According to transition-state theory with Eckart tunneling on ωB97M-V//ωB97X-D3(BJ), the gas-phase silylation Ta((CH3)3CN)(N(CH3)2)3 + SiH2Cl2 → Ta((CH3)3CN)(N(CH3)2)2(SiHCl2) + HN(CH3)2 (remark: not checked against measurements) has a log10 k at 100 °C (high-pressure limit, k in cm³ molecule⁻¹ s⁻¹) of -27.8, a log10 k at 200 °C (high-pressure limit, k in cm³ molecule⁻¹ s⁻¹) of -25.2, a log10 k at 300 °C (high-pressure limit, k in cm³ molecule⁻¹ s⁻¹) of -23.5 and a log10 k at 400 °C (high-pressure limit, k in cm³ molecule⁻¹ s⁻¹) of -22.2.
At the transition-state theory with Eckart tunneling on PBE0-D3(BJ)//ωB97X-D3(BJ) level, the gas-phase reaction SiH(CH₃)₂(OCH₃) + CH₃OH → SiH(CH₃)(OCH₃)₂ + CH₄ (remark: the same calculation in ωB97M-V missed its lab check on rates) shows a log10 k at 100 °C (high-pressure limit, k in cm³ molecule⁻¹ s⁻¹) of -35.8, a log10 k at 200 °C (high-pressure limit, k in cm³ molecule⁻¹ s⁻¹) of -31.5, a log10 k at 300 °C (high-pressure limit, k in cm³ molecule⁻¹ s⁻¹) of -28.6 and a log10 k at 400 °C (high-pressure limit, k in cm³ molecule⁻¹ s⁻¹) of -26.5.
According to LAK on r2SCAN geometries, a Zn atom (bonded to 4 O; 3.32 Å from the defect) at an O vacancy (charge 0; the missing O was bonded to 2 Ga and 1 Zn; nearest metals Ga at 1.2 Å, Ga at 1.7 Å, Zn at 2.7 Å, Ga at 3.1 Å and Zn at 3.3 Å) in Ga-Zn-O in the amorphous phase (Ga:Zn at. ratio 1:1) (remark: such values missed their lab check; a learned potential made the glass) has a C_Q(⁶⁷Zn) of 36.5 MHz.
According to r2SCAN+rVV10//rev-vdW-DF2, the reaction H₂O₂* → 2 OH* on Rh(111) precovered with 1.9 (EtCp) per nm² (surface cell area 1.57 nm²) (remark: the same calculation in rev-vdW-DF2 missed its lab check on clean surfaces' barriers; any barrier to entering the layer is left out; the slab's lower magnetic state isn't used; the top lies below the separated reactants or products) has an E_TS − E(gas-phase reactant) of -0.78 eV.
According to LDA, Ti-site-substituted PbTiO₃ in the perovskite structure (1 Zr per 8 f.u.) (P4mm, cell relaxed at zero pressure, pseudocubic frame with a ≤ b ≤ c) (remark: not checked against measurements; functionals give different forms of the perovskite cell; the cell is polar, so this may be a frozen ferroelectric's response; includes local shifts around the defects) has a P_ion (formal charges) of 53.1 μC/cm2.
At the GGA-PBEsol level, orthorhombic antipolar Hf₀.₅Zr₀.₅O₂ (space group No. 61, Pbca) containing scandium on 9.38% and vanadium on 9.38% of its cation sites (fully relaxed Hf₁₃Zr₁₃Sc₃V₃O₆₄ supercell, one special quasi-random structure) (remark: not checked against measurements) shows a theoretical bandgap energy (counting any defect levels) of 1.8 eV.
According to collision-limit rate theory on r2SCAN-D4//ωB97X-D3(BJ), the gas-phase protolysis ScCp2Cl + CH3OH → Sc(CH3O)Cp2 + HCl (remark: the same calculation in ωB97M-V missed its lab check on rates; no saddle was found, and the real rate may be far lower) has a log10 of the upper-bound bimolecular rate constant in cm³/(molecule·s) at 100 °C (high-pressure limit) of -17.3, a log10 of the upper-bound bimolecular rate constant in cm³/(molecule·s) at 200 °C (high-pressure limit) of -15.9, a log10 of the upper-bound bimolecular rate constant in cm³/(molecule·s) at 300 °C (high-pressure limit) of -14.9 and a log10 of the upper-bound bimolecular rate constant in cm³/(molecule·s) at 400 °C (high-pressure limit) of -14.2.
According to optB88-vdW on rev-vdW-DF2 geometries, an ordered monolayer of the alkyne C10H18 (Ge-H* + R-C≡CH → Ge-CH=CHR*, R = octyl) on (111)-oriented germanium passivated with one hydrogen atom on each topmost atom (areal density 3.61 nm⁻², 1-molecule supercell) (remark: this kind of calculation missed its lab check; such changes were mostly too negative) has a work function shift relative to the uncoated surface, from the vacuum potential step in the absence of band bending of -0.88 eV.
At the PW6B95-D3(BJ) on a saddle from the learned potential OrbMol-v2 level, the vapor-phase conversion of Nb(CH₃O)₅ and Zn(C₂H₅)₂ into Nb(C₂H₅)(CH₃O)₄ and Zn(C₂H₅)(CH₃O) by exchange of ligands (remark: not checked against measurements; DFT didn't confirm this saddle) shows an electronic energy of the singlet transition state relative to the separated reactants of -53.8 kJ mol⁻¹.
At the r²SCAN level, La on Mg's site in MgZnO2 (space group Pmc21) (an ordered alloy) shows a shortest La–O bond length, q = +1 of 2.24 angstrom and an off-centre displacement of the La atom at charge +1 of 0.03 angstrom.
At the HSE06 (partly with r2SCAN force constants) + T-matrix level, H on O's site in monoclinic HfO2 (space group P21/c) (threefold O site, charge +1) (remark: not checked against measurements; the defect's scattering is probably a little low; a charged defect's resonance can depend on the cell's size; the host's anharmonic force constants fit less well than usual) shows a lowest resonance frequency of phonon scattering from scattering phase shifts, sharp and broad resonances alike of 8.2 THz.
According to HSE06-D3(BJ)//r2SCAN+rVV10, the reaction Si(HCOO)2* + HCOOH(g) → Si(HCOO)3* + H* (on O) at a top Si atom (originally bonded to 4 O) on amorphous SiO₂ with 1.4 free OH per nm² (1.45 nm² surface cell) (remark: not checked against measurements; a state is an ion pair, not a neutral adsorbed molecule; a state may be metastable; another Si also takes a fifth neighbour, which the equation doesn't show; one patch of a glass that a learned potential made; the site is in a strained three-membered ring; the surface is metastable, as it has a lower form) has a ΔE_uptake of the ligand of -0.33 eV.